{"formula": "CaSO4", "sg": "F-43m", "case": "uniaxial [111] strain of +2%, laterally clamped", "xc": "DFT-r2SCAN", "strain-induced change in total energy [meV/atom]": 1.913, "uniaxial normal stress (compression negative) [GPa]": 1.205}